First-principles data

## SrAuAs (#194), 197Au Mössbauer spectrum
DFT (r2SCAN) results
Au quadrupole splitting: 4.82 mm/s
V_zz(Au): 45.4 ×10²¹ V/m²
Au-site field-gradient asymmetry parameter: 0.00

## Ni₃Ir (#25), 193Ir Mössbauer spectrum
DFT (r2SCAN) results
Ir quadrupole splitting: -0.71 mm/s
V_zz(Ir): -4.62 ×10²¹ V/m²
Ir-site field-gradient asymmetry parameter: 0.05

## MgIr2Ga3 (Cmmm), 193Ir Mössbauer spectrum
DFT (r2SCAN) results
Ir quadrupole splitting: -1.60 mm/s
V_zz(Ir): -10.4 ×10²¹ V/m²
Ir-site field-gradient asymmetry parameter: 0.10

## CeAu4Cd2 (I4/mmm), 197Au Mössbauer spectrum
DFT (r2SCAN) results
Au quadrupole splitting: 1.09 mm/s
V_zz(Au): 10.2 ×10²¹ V/m²
Au-site field-gradient asymmetry parameter: 0.14

## LaIrO4 (P21/c), 193Ir Mössbauer spectrum
DFT (r2SCAN) results
Ir quadrupole splitting: 2.11 mm/s
V_zz(Ir): 13.3 ×10²¹ V/m²
Ir-site field-gradient asymmetry parameter: 0.39

## maldonite (Au₂Bi), 197Au Mössbauer spectrum
DFT (r2SCAN) results
Au quadrupole splitting: -2.86 mm/s
V_zz(Au): -27.0 ×10²¹ V/m²
Au-site field-gradient asymmetry parameter: 0.00

## ScRh₆Ir (#123), 193Ir Mössbauer spectrum
DFT (r2SCAN) results
Ir quadrupole splitting: 1.20 mm/s
V_zz(Ir): 7.75 ×10²¹ V/m²
Ir-site field-gradient asymmetry parameter: 0.00

## YAuZn2Al (Imm2), 197Au Mössbauer spectrum
DFT (r2SCAN) results
Au quadrupole splitting: -0.71 mm/s
V_zz(Au): -6.21 ×10²¹ V/m²
Au-site field-gradient asymmetry parameter: 0.73

## NbVAu (#2), 197Au Mössbauer spectrum
DFT (r2SCAN) results
Au quadrupole splitting: 1.61 mm/s
V_zz(Au): 13.6 ×10²¹ V/m²
Au-site field-gradient asymmetry parameter: 0.86

## Y₅IrSe₄ (#139), 193Ir Mössbauer spectrum
DFT (r2SCAN) results
Ir quadrupole splitting: 4.91 mm/s
V_zz(Ir): 31.8 ×10²¹ V/m²
Ir-site field-gradient asymmetry parameter: 0.00

## PbIrF7 (P-1), 193Ir Mössbauer spectrum
r2SCAN+rVV10 results
Ir quadrupole splitting: 5.83 mm/s
V_zz(Ir): 37.7 ×10²¹ V/m²
Ir-site field-gradient asymmetry parameter: 0.14

## Au₂GaBi (#59), 197Au Mössbauer spectrum
DFT (r2SCAN) results
Au quadrupole splitting: -1.93 mm/s
V_zz(Au): -18.1 ×10²¹ V/m²
Au-site field-gradient asymmetry parameter: 0.19

## Co6Ni3Ir (P21/m), 193Ir Mössbauer spectrum
DFT (r2SCAN) results
Ir quadrupole splitting: 0.36 mm/s
V_zz(Ir): 2.32 ×10²¹ V/m²
Ir-site field-gradient asymmetry parameter: 0.14

## TaIrAu (#44), 193Ir Mössbauer spectrum
DFT (r2SCAN) results
Ir quadrupole splitting: -1.93 mm/s
V_zz(Ir): -11.7 ×10²¹ V/m²
Ir-site field-gradient asymmetry parameter: 0.63

## Y₄MgAuZn₂ (#166), 197Au Mössbauer spectrum
DFT (r2SCAN) results
Au quadrupole splitting: 1.43 mm/s
V_zz(Au): 13.5 ×10²¹ V/m²
Au-site field-gradient asymmetry parameter: 0.00

## Y₃Mg₃IrPt₂ (#189), 193Ir Mössbauer spectrum
DFT (r2SCAN) results
Ir quadrupole splitting: 0.89 mm/s
V_zz(Ir): 5.77 ×10²¹ V/m²
Ir-site field-gradient asymmetry parameter: 0.00